{"compound": "InSn2I5(010) slab", "space_group": "Cmcm", "method": "r2SCAN meta-GGA", "surface energy [J/m2]": 0.08}
{"compound": "Pd7Se4", "space_group": "P21212", "system": "(001) surface", "method": "r2SCAN meta-GGA", "surface energy [J/m2]": 0.83}
{"compound": "Sr16Bi8Sc6InRhO48(1-10) slab", "space_group": "P-1", "method": "r2SCAN meta-GGA", "remark": "may be polar", "surface energy [J/m2]": 1.19}
{"compound": "Al3VO6(10-14) slab", "space_group": "R-3", "method": "r2SCAN+U", "surface energy [J/m2]": 1.66}
{"compound": "Ni4PtO6(103) slab", "space_group": "Fddd", "method": "r2SCAN+U", "surface energy [J/m2]": 1.22}
{"compound": "KInTe2(100) slab", "space_group": "I4/mcm", "method": "r2SCAN+rVV10", "surface energy [J/m2]": 0.31}
{"compound": "W2OsN", "space_group": "P-6m2", "system": "(10-10) surface", "method": "r2SCAN meta-GGA", "surface energy [J/m2]": 3.29}
{"compound": "Ag2SnCl6(10-14) slab", "space_group": "R-3", "method": "r2SCAN+rVV10", "surface energy [J/m2]": 0.23}